Computed values

Compound & Space group & System & Functional & Wavenumber of the lowest-lying optical phonon at the Brillouin zone centre (negative if imaginary) [1/cm] \\
\hline
tetragonal Al₂Pt₂TaV & P-4m2 & - & DFT-r2SCAN & 116.9 \\
orthorhombic GeSn & Pmna & - & HSEsol & 37.26 \\
Ba2TlTaO6 & Fm-3m & - & DFT-r2SCAN & -86.16 \\
rhombohedral O₃SnZn & R32 & - & rigid-ion Morse (force field) & 114.0 \\
CuAl2-type NiTa₂ & I4/mcm & - & PET-MAD-S 1.6 (machine-learned potential) & 99.69 \\
hexagonal N₅Nb₂Ta₃ & P-6m2 & - & DFT-PBEsol & 93.74 \\
trigonal Sn₂Sr & P-3m1 & - & DFT-PBEsol & 103.0 \\
Fe7Ga & I4/mmm & +3% biaxial strain in the (110) plane, other dimensions held & MACE-MPA-0 (machine-learned potential) & 138.8 \\
monoclinic As₂W & C2/m & +1% axial strain in the [010] direction & DFT-HSE06 & 123.3 \\
rhombohedral CdO₄Zn₃ & R3m & -2.4% (11-20) biaxial strain & SevenNet-l3i5 (machine-learned potential) & 41.25 \\
hexagonal diamond Si & P63/mmc & +1% uniaxial strain along [0001], other dimensions held & DFT (LDA) & 99.89 \\
orthorhombic CuRuZr₄ & Cmmm & -0.5% (100) biaxial strain & DFT-HSE06 & 106.4 \\